Computed values

FeCa₉O₁₀ (space group #12) by HSE06 hybrid DFT -> max. atomic moment 3.51 μ_B, saturation magnetic polarisation J_s 0.17 T, energy change from FM to the most stable non-FM ordering 0.0 meV per magnetic atom
Al₃BiS₃ (space group #160) by HSE06 hybrid DFT -> calculated minimum direct energy gap 1.85 eV, calculated fundamental gap including spin–orbit effects 1.48 eV
CaP2N4 (space group P21) by r2SCAN meta-GGA -> calculated bandgap 4.6 eV
W₃TiSi₈ (space group #123) by r2SCAN meta-GGA -> net magnetic moment μ 0.0 μB per atom
BeGeAs₂ (space group #122) by r2SCAN meta-GGA -> r2SCAN-BTE phonon thermal conductivity at 300 K, maximised over all directions 46.57 W/mK
KSbO2 (space group Pbcm), (100) surface by r2SCAN+rVV10 -> surface energy γ 0.2 J/m²
Ir₂SrO₄ (space group #62), temperature: 300 by Boltzmann equation in the hybrid HSE06 -> direction-averaged lattice thermal conductivity κ_lat at 300 K from the HSE06 phonon BTE 29.58 W/mK, HSE06 lattice thermal conductivity along the least conductive direction at 300 K 14.07 W/mK, ratio of the largest to the smallest principal lattice thermal conductivity at 300 K calculated with the HSE06 hybrid functional 4.1, mean fractional phonon linewidth ⟨Γ/ω⟩ at T = 300 K from HSE06 0.8 %, fractional contribution of the wave-like channel to κ_ph at T = 300 K (BTE, HSE06 force constants) 0.98 %
AlVFe₂ (space group #216) by r2SCAN meta-GGA -> volume per atom 13 Å³/atom
Ti₅HfO₁₂ (space group #65) by r2SCAN with independent particles and HSE06's gap, where absorption reaches 1 per μm (remark: by direct transitions alone, 0.52 eV above the indirect gap) -> absorption onset (α = 1 μm⁻¹) 4.06 eV
Sc₂Mn₆S₉ (space group #162), (21̄1̄2) facet by r2SCAN meta-GGA -> VBM depth below vacuum 5.2 eV
GeS₂ (space group #115) by r2SCAN+rVV10 -> theoretical density 3.36 g cm⁻³, decomposition energy (negative if stable) 34 meV per atom, cohesive energy 3.77 eV per atom; vs measured: GeS2 (orthorhombic, Fdd2): density = 3.01 g/cm³ (298 K); GeS2 (phase not stated): cohesive energy = 3.63 eV per atom (heats of formation)
NbTlO₂F₂ (space group #9) by a fit to the RPA's screening (on r2SCAN's bands) -> range-separation parameter μ 1.26 Å⁻¹
normal spinel In₂MgS₄, carriers: electrons by HSE06 hybrid DFT -> minimum vertical separation between the two lowest conduction bands near the CBM (HSE06, up to 5 eV) 0.01 eV
TiNb2O6 (space group P42/mnm) by r2SCAN meta-GGA -> net magnetic moment μ 0.0 μB per atom
WMo3S8 (space group P63/mmc) by HSE06+D3 -> calculated bandgap 1.2 eV
Sn₄AlInNa₂ (space group #4) by r2SCAN meta-GGA -> formation energy from the elements -0.2 eV per atom